## InGaAlN3 in Cm, +1.12% shear strain between [001] and [010]
PET-OMAD-S (machine-learned potential) results
strain energy Es: 0.423 meV per atom
stress in shear: 0.982 GPa

## wurtzite InP in P63mc, +4.5% shear strain between [11-20] and [1-100]
PBE results
strain energy Es: 5.173 meV per atom
stress in shear: 1.391 GPa

## wurtzite indium(III) nitride, -3% biaxial strain parallel to (101̄0), zero out-of-plane strain
PET-OMat-S (machine-learned potential) results
strain energy Es: 26.81 meV per atom
average in-plane normal stress (+ tensile, − compressive): -9.420 GPa

## GeSiO4 in Cc, +1% biaxial strain in the (100) plane
revTPSS results
strain energy Es: -0.081 meV per atom
average in-plane normal stress (+ tensile, − compressive): 0.255 GPa

## WMoN2 in P-3m1, +3.6% biaxial strain in the (0001) plane
SevenNet-l3i5 (machine-learned potential) results
strain energy Es: 36.95 meV per atom
average in-plane normal stress (+ tensile, − compressive): 13.71 GPa

## HgZnSe₂ in P3m1, uniaxial [0001] strain of -2%
PBE results
strain energy Es: 2.142 meV per atom
σ (uniaxial, tension positive): -1.217 GPa

## cubic zinc(II) sulfide, +3% isotropic strain within the (001) plane
PET-OMat-S (machine-learned potential) results
strain energy Es: 9.731 meV per atom
average in-plane normal stress (+ tensile, − compressive): 2.473 GPa

## Mg₂ZnO₃ in P3̄m1, +0.5% isotropic strain within the (112̄0) plane
PET-MAD-S 1.6 (machine-learned potential) results
strain energy Es: 0.566 meV per atom
average in-plane normal stress (+ tensile, − compressive): 1.839 GPa

## PtCu in P3m1, +2.25% isotropic strain within the (0001) plane
CHGNet 0.3.0 (machine-learned potential) results
strain energy Es: 9.616 meV per atom
average in-plane normal stress (+ tensile, − compressive): 4.574 GPa

## Zr3Te2S in R32, +0.8% biaxial strain in the (0001) plane
PBE results
strain energy Es: 1.053 meV per atom
average in-plane normal stress (+ tensile, − compressive): 1.161 GPa

## TiSiC₂ in R3m, uniaxial [0001] strain of +1.2%
LDA results
strain energy Es: 1.746 meV per atom
σ (uniaxial, tension positive): 4.147 GPa

## TaNO in C2/m, +0.8% uniaxial strain along [001]
MACE-MPA-0 (machine-learned potential) results
strain energy Es: 0.701 meV per atom
σ (uniaxial, tension positive): 2.028 GPa

## MnFe2Ni9 in P4/mmm, +1% biaxial strain in the (001) plane, other dimensions held
MACE-MPA-0 (machine-learned potential) results
strain energy Es: 3.026 meV per atom
average in-plane normal stress (+ tensile, − compressive): 4.191 GPa

## 24R-silicon carbide, +1.5% isotropic strain within the (0001) plane
Tersoff (force field) results
strain energy Es: 8.355 meV per atom
average in-plane normal stress (+ tensile, − compressive): 8.381 GPa

## Pb₂SSe, sheet, ε_biax = +1% in plane
PBEsol results
strain energy Es: 1.764 meV per atom
average in-plane stress (tensile positive): 0.671 N/m

## MoSe2, sheet, -0.5% biaxial strain in its plane
GFN1-xTB (tight binding) results
strain energy Es: 0.477 meV per atom
average in-plane stress (tensile positive): -0.477 N/m